Simulation summary

Task: estimate the DD-RSH-CAM result for tetragonal BaSrCa2Bi2O in I4mm, no. 107.
Answer: calculated direct band gap 1.061 eV